First-principles data

With r2SCAN on r2SCAN+rVV10 geometries, we obtain for a surface Hf atom (bonded to 4 O and 2 F, and to N of the adsorbate; 1.1 Å below the adsorbate-free surface's top heavy atom) beside intact adsorbed NF3 on fluorinated (001) surface of monoclinic HfO2 with a bridging F coverage of 7.6 nm⁻² (adsorbed at a surface density of 0.95 × 10¹⁴ per cm²) (remark: one of several forms of this termination; the surface is metastable, as it has a lower form; at best metastable, as a reacted form is lower) a ground-state Bader charge of Hf of 2.64 e and a Bader charge on Hf in the core-hole state, including the charge of the hole of 2.81 e.